DFT results

Compound	Symmetry	Theory	Remark	E_form [eV/atom]
Co1 F2 O2 V1	Ama2	PBE+U	-	-2.39
ordered In₀.₅Al₀.₅N	P3m1	SevenNet-0 (machine-learned potential)	-	-0.58
Cr1 O8 Se2 Tl1	C2/m	PBE+U	-	-1.42
Ga8 Sc1 Sr1	C2/m	SCAN	doubtful: it includes the strain energy of another functional's geometry	-0.37
Ga1 In2 Lu1 O6	R3	MACE-MPA-0+D3(BJ) (machine-learned potential)	-	-2.36
Cs2 N2 O3 S3	Pm	revPBE	-	-0.61
As1 Bi1 Ga1 In1	R3m	DFT (PBEsol)	-	-0.07
N6 Nb5 Ta1	Imm2	DFT (r2SCAN)	-	-1.38
Al1 S8 V4	F4̄3m	SevenNet-0 (machine-learned potential)	-	-0.98
Fe3 Ge1 Li4	R32	DFT (PBE)	-	0.19
C1 N1 Ta1 Zr1	R3m	LAK	-	-1.18
LaLuAl2O6	Imm2	DFT (PBEsol)	-	-3.41
K2CuClBr2	P3m1	DFT (PBE)	-	-1.24
Pd1 Pt1 Si2	Pmn2₁	MACE-MPA-0 (machine-learned potential)	-	-0.63
ordered GaP₀.₅Sb₀.₅	R3̄m	DFT (PBEsol)	-	-0.04
As1 Na3 S4	I4̄3m	revTPSS	-	-0.82